Q: What does r²SCAN give for CdSr2O2Cl2 [C2/m]?
A: The ΔE(VB1–VB2) is 0.00 eV.

Task: estimate the r²SCAN result for Li10B14O25Cl2 [F23].
Answer: ΔE(VB1–VB2) 0.00 eV

Task: estimate the r²SCAN result for In2O3 [R3m].
Answer: ΔE(VB1–VB2) 0.20 eV

Task: estimate the r²SCAN result for Cu2Tl2S3 [Pnma].
Answer: ΔE(VB1–VB2) 0.00 eV

Task: estimate the r²SCAN result for TaRbB2O6 [Pmn2_1].
Answer: ΔE(VB1–VB2) 0.00 eV

Task: estimate the r²SCAN result for Na2LiGaAs2 [Cmce].
Answer: ΔE(VB1–VB2) 0.05 eV

Q: What does r2SCAN+rVV10 give for NdKTe2 [R-3m]?
A: The ΔE(VB1–VB2) is 0.00 eV.

Task: estimate the r2SCAN+rVV10 result for RbK3Au2As2 [Pm].
Answer: ΔE(VB1–VB2) 0.56 eV

Task: estimate the r²SCAN result for TiBaTeO6 [P312].
Answer: ΔE(VB1–VB2) 0.18 eV

Task: estimate the r2SCAN+rVV10 result for Li3NaCs2As2 [Pm].
Answer: ΔE(VB1–VB2) 0.17 eV

Q: What does r²SCAN give for ReRbO3S [P2_1/c]?
A: The ΔE(VB1–VB2) is 0.00 eV.

Q: What does r²SCAN give for MgCa3O4 [Cmmm]?
A: The ΔE(VB1–VB2) is 0.00 eV.

Task: estimate the r2SCAN+rVV10 result for CdBaK2As2 [Pmc2_1].
Answer: ΔE(VB1–VB2) 0.07 eV

Task: estimate the r2SCAN+rVV10 result for Ag2CaSiSe4 [I222].
Answer: ΔE(VB1–VB2) 1.71 eV

Task: estimate the r²SCAN result for KFr3F4 [Cmmm].
Answer: ΔE(VB1–VB2) 0.00 eV

Task: estimate the r2SCAN+rVV10 result for Ba4Si2Te5Se3 [P1].
Answer: ΔE(VB1–VB2) 0.23 eV

Q: What does r²SCAN give for Mo2YCsO8 [P2/c]?
A: The ΔE(VB1–VB2) is 0.00 eV.

Task: estimate the r2SCAN+rVV10 result for C15H12Cl2O2 [P-1].
Answer: ΔE(VB1–VB2) 0.14 eV

Q: What does r²SCAN give for IrAsTe [P2_13]?
A: The ΔE(VB1–VB2) is 0.24 eV.

Q: What does r²SCAN give for TiZr4Pb5O15 [Cm]?
A: The ΔE(VB1–VB2) is 0.12 eV.

Q: What does r2SCAN+rVV10 give for Cs2TlInCl6 [Fm-3m]?
A: The ΔE(VB1–VB2) is 1.22 eV.

Task: estimate the r2SCAN+U result for V3IrO9 [C2/c].
Answer: ΔE(VB1–VB2) 0.07 eV

Q: What does r2SCAN+rVV10 give for K3Rb5H8 [R-3m]?
A: The ΔE(VB1–VB2) is 0.00 eV.

Task: estimate the r2SCAN+rVV10 result for Y2DyK3Se6 [C2/m].
Answer: ΔE(VB1–VB2) 0.00 eV

Q: What does r²SCAN give for CdCuIrH6 [C2]?
A: The ΔE(VB1–VB2) is 0.46 eV.

Q: What does r2SCAN+rVV10 give for CeNa2Cs2Se4 [C2/m]?
A: The ΔE(VB1–VB2) is 0.04 eV.

Task: estimate the r2SCAN+rVV10 result for BiSb3Te6 [R-3m].
Answer: ΔE(VB1–VB2) 0.96 eV

Q: What does r²SCAN give for Ti2K2O3Se2 [C2/m]?
A: The ΔE(VB1–VB2) is 0.08 eV.

Q: What does r²SCAN give for ZrH2Po [R3m]?
A: The ΔE(VB1–VB2) is 0.59 eV.

Q: What does r2SCAN+rVV10 give for NH4Be2BO3F2 [R3]?
A: The ΔE(VB1–VB2) is 0.00 eV.

Task: estimate the r²SCAN result for PbScO(AsO4) [C2/c].
Answer: ΔE(VB1–VB2) 0.33 eV

Q: What does r2SCAN+rVV10 give for C7H13NO2S2 [P2_1]?
A: The ΔE(VB1–VB2) is 0.11 eV.